Simulation summary

compound; space group; system; method; remark; result
P-doped Σ3 (111)[1-10] symmetric tilt grain boundary in bcc Mo; -; one Mo atom replaced by solute per 0.69 nm² of GB, 1.9 Å from the boundary plane; r2SCAN; this method missed its lab check; dopant or impurity segregation energy, bulk Mo substitutional site as zero (negative if trapped) -0.81 eV
gas-phase reaction Co(EtCp)2 → Co(EtCp)(CH3) + cyclo[C(CH2)CHCHCHCH]; -; -; r²SCAN+rVV10//PBE0-D3(BJ); "the same calculation in ωB97M-V missed its lab check on main-group barriers; the saddle lies below the separated products; a ground state's spin is unsure; a bond opens before this saddle, over an unknown barrier; the products need a change of spin"; activation enthalpy at 298 K (one step) 243.7 kJ mol⁻¹
CH₃CCC(CH₃)O adsorbed on the (100) facet of RuAl with Al as the terminating layer; -; -; r²SCAN+rVV10//rev-vdW-DF2; the same calculation in rev-vdW-DF2 missed its lab check; "adsorption energy E_ads (negative = bound) -2.92 eV; ΔEf (vs. CH₄(g), H₂O(g), H₂(g)) 5.38 eV"
amorphous Ga-Zn-O with Ga:Zn = 5:1; -; "Ga atom (neighbours O at 1.82, 1.90, 1.91 and 1.92 Å; nearest metal Ga at 3.04 Å; 1.59 Å from the defect) at an O vacancy (charge +1; the missing O was bonded to 3 Ga; nearest metals Ga at 1.6 Å, Ga at 2.0 Å, Ga at 2.1 Å, Zn at 3.1 Å and Ga at 3.1 Å)"; HSE06 on r²SCAN geometries; "not checked against measurements; a learned potential made the glass; this method's Ga and In couplings were 30 to 70% too small in two measured radicals; the isotropic part lacks core polarization; this form is never the stable one in HSE06"; "A_iso(⁶⁹Ga) 121 MHz; smallest-magnitude principal component of the ⁶⁹Ga HFC tensor 110 MHz; ⁶⁹Ga hyperfine coupling Ayy (intermediate-magnitude principal value) 112 MHz; largest-magnitude principal value of the ⁶⁹Ga hyperfine tensor 142 MHz"
contact between the (111) face of face-centered cubic copper and the (001) face of RhSi in the B20 structure; -; stacking from bottom to top, 15:4 coincidence cell, strain ≤ 2.4%, close-packed rows rotated by 6° from one crystal to the next; r2SCAN; "this method missed its lab check; an idealized interface"; work of adhesion between lower Cu and upper RhSi 2.25 J m-2
C-adatom-covered β-Mo₂N(001) (Mo/N-terminated); -; cell cross-section 1.08 nm^2; rev-vdW-DF2; "not checked against measurements; the surface itself rearranges"; "mean energy of formation per adsorbate from CH₄(g) and H₂(g) at 6.5 per nm² 1.01 eV; mean energy of formation per adsorbate from CH₄(g) and H₂(g) at 7.4 per nm² 1.12 eV"
bare Ru(0001) slab; -; "reaction Ru(chd)(CO)3 → C9H7O3Ru* + H* (by C-H scission; Ru(chd)(CO)3 = tricarbonyl(1,3-cyclohexadiene)ruthenium) at a full inhibitor layer of bis(dimethylamino)dimethylsilane (bound by SiMe2(NMe2)2 → SiC6H17N2* + ½ H2; 1.9 per nm²), cell footprint 1.57 nm², gas pressure set to 10 Pa"; transition-state theory on optB88-vdW//r²SCAN+rVV10; "not checked against measurements; an unconfirmed saddle; no path to this product was searched; the inhibitors move aside, over an unknown barrier; with estimated vibrations"; common logarithm of the rate coefficient for the reverse process (per second) at 250 °C -10.9
MgO; -; Pdᵢ; r2SCAN; "the spin is unsure; a lower state may be missing"; "unpaired-spin count for q = +3 1; unpaired-spin count for q = +2 0.0; unpaired-spin count for q = +1 1; unpaired-spin count for q = 0 0.0; on-site magnetic moment of Pd in the +3 charge state, integrated over the PAW sphere 0.47 μB; on-site magnetic moment of Pd in the +1 charge state, integrated over the PAW sphere 0.60 μB"
the reaction RhCp(CO)* → Rh(CO)* + (Cp)* on Rh(211); -; -; harmonic transition-state theory on optB88-vdW//rev-vdW-DF2; "the same calculation in rev-vdW-DF2 missed its lab check on barriers; the saddle has no imaginary mode on a rigid slab"; "log₁₀ of the forward rate constant kf (s⁻¹) at 200 °C 9.5; log₁₀ of the forward rate constant kf (s⁻¹) at 300 °C 10.1; log₁₀ of the forward rate constant kf (s⁻¹) at 400 °C 10.5; log10(k_rev/s⁻¹) at 300 °C, per site at unit coverages 10.2"
Pd₂Si; P-62m; freestanding 0.32 nm (11-20) film, thickness: 5 atomic layers, non-equivalent faces, top termination: Pd, cut 0.44 Å above the next Pd layer, T = 300 K, J ∥ [1-100]; r2SCAN; not checked against measurements; "conductance per unit width in the ballistic limit 1.86 G₀/nm; ballistic conductance per unit cross-sectional area 0.445 ×10¹⁵ S/m²; area-normalized ballistic conductance relative to bulk 1.27; electrical conductivity normalized to the bulk value for the same constant relaxation time 0.681"
a (101) superlattice of rutile TiO2 and SnO2; -; 1 and 1 cation planes in turn, stress-free, space group Pc, the ideal rutile cell's axes; r²SCAN+rVV10; "this method missed its lab check; the cell is polar, so this may be a frozen ferroelectric's response; undoped rutile TiO2 comes out much too soft"; "wavenumber of the soft transverse optical phonon polarised along a 114 1/cm; soft-mode frequency (E ∥ b) 107 1/cm; ω_soft (E ∥ c) 114 1/cm; relative contribution of the soft mode to the lattice dielectric constant along a 0.22; relative contribution of the soft mode to the lattice dielectric constant along b 0.49; fraction of the c-axis ionic permittivity due to the soft mode 0.18"
amorphous InGaZnO₄ (a-InGaZnO₄); -; "O atom (bonded to 1 In, 1 Ga and 2 Zn; 2.86 Å from the defect) at an O vacancy holding two H (charge 0; as two H on metals; the missing O was bonded to 3 In and 1 Zn; nearest metals In at 2.1 Å, In at 2.3 Å, Zn at 2.3 Å, In at 2.4 Å and Zn at 2.9 Å)"; HSE06 on r²SCAN geometries; "such values missed their lab check; a learned potential made the glass; includes a lasting rearrangement of the glass"; ¹⁷O quadrupole coupling constant (C_Q) 4.05 MHz
a-SiO₂ with 4.1 surface OH sites per nm²; -; band of the O-H stretch of OH bonded to Si (one mode per cell) at the reacting site before the step O-H* + SiMe3(OEt) → O-SiMe3* + EtOH, supercell cross-section 1.5 nm²; PBEsol; one small patch, and a learned potential made the glass; mean bond distance of the stretching bonds 0.971 angstrom
alpha-Al₂O₃; -; C_O, charge +3, spin 1/2, about C1 symmetry, nucleus: O with 4 Al at 1.85 to 2.00 Å, 2.51 Å from the atom with the most spin; HSE06; -; "isotropic part of the ¹⁷O hyperfine tensor -16.9 MHz; A_dip(¹⁷O) (A∥ = A_iso + 2A_dip) -6.69 MHz; oxygen-17 quadrupole coupling constant (QCC) 2.78 MHz; electric field gradient asymmetry parameter 0.29; net spin within the atom's Voronoi cell 0.040 electrons; Ns↑ − Ns↓ in the atom's PAW sphere 0.002 electrons"
aqueous conversion of [Co(C6H5O)(H2O)5]⁺ (octahedral, quartet, ligand bound by 1 phenolic O) to [Co(C6H5O)(H2O)4]⁺ (trigonal bipyramidal, quartet, ligand bound by 1 phenolic O); -; "balanced by liquid water; ligand, in any protonation state: phenolate"; LC-ωPBE-D3(BJ)/SMD//B3LYP-D4 with no outer waters; not checked against measurements; standard Gibbs energy change (ΔG°, 25 °C) 5.8 kJ mol⁻¹
SiHCl₂ surface species on the mixed Ni–Si termination of NiSi(111) with cyclopentadienyl (Cp) preadsorbed at an areal density of 1.9 nm⁻²; -; cell cross-section 1.54 nm^2; rev-vdW-DF2; -; "d_min(Si_ads-Si_surf) 2.35 angstrom; largest Cl-Si bond length inside the adsorbate 2.11 angstrom; Si–H bond length in the adsorbate 1.49 angstrom"
GaAs:Ge (F-43m, N_Ge = 3.4×10²⁰ cm⁻³, 1.56% of As sites); -; periodically repeated neutral dopants, lattice constants fixed at the undoped r2SCAN values, no SOC; TASK on r²SCAN geometries; not checked against measurements; impurity scattering potential for holes (rms matrix element times cell volume) at q = 0.48 Å⁻¹ and 0.20 eV from the valence band edge 68 eV Å³
gas-phase dissociation Mo(EtCp)(CO)2(NO)⁻ → Mo(EtCp)(CO)(NO)⁻ + CO; -; -; ωB97M-V//ωB97X-D3(BJ); not checked against measurements; dissociation energy at 0 K 1.40 eV
amorphous In-Ga-Zn oxide (In:Ga:Zn = 4:2:3); -; "H atom (neighbours In at 1.78 Å (which has 5 O), In at 2.07 Å (4 O), In at 2.35 Å (6 O); nearest O at 2.50 and 2.58 Å; H at 2.21 Å) at an O vacancy holding two H (charge 0; as two H on metals; the missing O was bonded to 3 In; nearest metals In at 2.0 Å, In at 2.2 Å, In at 2.3 Å, Ga at 3.0 Å and Zn at 3.1 Å)"; LAK on r²SCAN geometries; "such values missed their lab check, which had only other elements; a learned potential made the glass"; "²H QCC (C_Q) 0.067 MHz; quadrupolar asymmetry parameter ηQ 0.24"
reaction of Ti(OH)₂F–OTi(OH)₃ (model compound for TiO₂) with HF and the H₃O⁺ ion that cleaves the Ti–O linkage in water; -; 3 additional explicit water molecules, 1 M preassociated etchant, incoming ligand binds to the metal first; ωB97M-V/C-PCM//B3LYP-D4; "this method missed its lab check; the change with temperature is unreliable; the metal has fewer neighbors than in many solids, so may react far more easily than its film; the metal may hold too few waters; ωB97M-V's barriers on metals are below measured ones; forms with a further bridge, which can be much lower, were left out"; decadic logarithm of the Eyring–Polanyi rate per bond in s⁻¹ at 80 °C with the pre-formed etchant complex at 1 mol dm⁻³ 2.5
P42/mnm phase of SnO₂ in which fluorine substitutes for 1.56% of the oxygen atoms (8.6×10²⁰ dopants per cm³); -; periodically repeated neutral dopants, lattice constants fixed at the undoped r2SCAN values, no SOC; r2SCAN; not checked against measurements; root-mean-square matrix element for electron scattering by dopants, multiplied by the cell volume, at wavevector transfer 0.66 Å⁻¹ and 1.28 eV from the band edge 51 eV Å³
amorphous In-Ga-Zn-O (In:Ga:Zn = 3:1:2); -; "Zn atom (bonded to 5 O; 2.27 Å from the defect) at interstitial H (charge -1; as a hydroxyl; nearest metals Zn at 2.3 Å, In at 2.4 Å, In at 2.7 Å, In at 2.8 Å and In at 3.0 Å)"; LAK on r²SCAN geometries; "such values missed their lab check; a learned potential made the glass; metals trap two of the electrons, and in HSE06 such forms are almost never as stable as charge +1; includes a lasting rearrangement of the glass"; C_Q (e²qQ/h) of ⁶⁷Zn 16.2 MHz
amorphous In-Ga-Zn-O (In:Ga:Zn = 5:1:3); -; "O atom (bonded to 2 In and 1 Ga; 3.84 Å from the defect) at interstitial H (charge -1; as a hydroxyl; nearest metals Ga at 2.4 Å, Ga at 2.5 Å, In at 2.6 Å, Zn at 3.0 Å and In at 3.1 Å)"; HSE06 on r²SCAN geometries; "such values missed their lab check; a learned potential made the glass; it may ionize in a larger cell; metals trap two of the electrons, and in HSE06 such forms are almost never as stable as charge +1; includes a lasting rearrangement of the glass"; ¹⁷O quadrupole coupling constant (C_Q) 5.54 MHz
gaseous MoO2(OEt); -; name: ethoxodioxomolybdenum; ωB97M-V without VV10//ωB97X-D3(BJ); not checked against measurements; average static electronic dipole polarizability 11.1 Å^3
free pair of neutral aluminum and rhodium atoms; -; lowest state found, referenced to the free atoms; scalar-relativistic MP2; not checked against measurements; "pair potential V(r) at r = 1.1 Å 56.82 eV; pair potential V(r) at r = 1.2 Å 33.53 eV; pair potential V(r) at r = 1.3 Å 19.13 eV; pair potential V(r) at r = 1.4 Å 10.12 eV; pair potential V(r) at r = 1.5 Å 4.403 eV; pair potential V(r) at r = 1.6 Å 0.741 eV"
gaseous VCl3(SH); -; -; PBE0-D3(BJ); -; "dipole moment 1.42 D; HOMO energy, E_HOMO -7.97 eV; theoretical energy difference between the LUMO and the HOMO 3.56 eV; E_ZPE 35.3 kJ mol⁻¹; absolute entropy at 298 K (standard state) 390 J/(mol K); harmonic wavenumber of the strongest infrared band 509 1/cm"
bixbyite In₂O₃; Ia-3; Ga_In, In site type: 6 × O at mean 2.18 Å, spin polarization 1 μB at q = +1 and 0 μB at q = 0; HISS; -; "mass-weighted atomic displacement between the relaxed +1 and 0 charge states 3.35 amu^½ Å; maximum ionic displacement between the +1 and 0 charge states 0.26 angstrom"
intermediate in the aqueous oxidation of the Si-Si bond of Si(OH)3-SiH3 (a cluster model of silicon) by HO2⁻; -; "no further explicit waters, etchant at 1 mol/L, multistep oxidation; at this point: adduct"; ωB97M-V/SMD//B3LYP-D4; -; "Si-Si Wiberg bond order (bond to the leaving group) 0.82; charge of the central Si in Knizia's intrinsic atomic orbital scheme 1.53 e; IAO partial charge of the leaving silicon atom 0.25 e"
electron-induced heterolysis C₂H₅Br → CH₂Br⁺ + CH₃⁻ in the gas phase; -; parent molecule: bromoethane; ωB97M-V//ωB97X-D3(BJ); not checked against measurements; thermochemical reaction threshold ΔE(0 K) 12.34 eV
clean TiN(100); -; "reaction BuCHCH2 → C6H11* + H* (by C-H scission, with the H going to the surface's N; BuCHCH2 = 1-hexene), simulation cell cross-section 1.16 nm²"; RPBE//r²SCAN+rVV10; not checked against measurements; E(adsorbed products) − E(separated reactants) 1.61 eV
W_Si defect 2.3 Å beneath the Mo/Si-terminated tetragonal MoSi₂(110) surface; -; -; RPBE on rescaled rev-vdW-DF2 geometries; the same calculation in rev-vdW-DF2 missed its lab check on pure metals; "substitution energy of W for Si relative to bulk W and bulk Si 2.39 eV; energy change on moving the impurity to this site from an equivalent site 4.5 Å below the surface -0.79 eV"
gas-phase dissociative electron attachment e⁻ + Rh(acac)(C4H6) → Rh(acac)⁻ + 1,3-C4H6; -; acac: acetylacetonato, ligand: butadiene; r²SCAN-D4//ωB97X-D3(BJ); "not checked against measurements; a ground state's spin is unsure"; thermochemical reaction threshold ΔE(0 K) 2.64 eV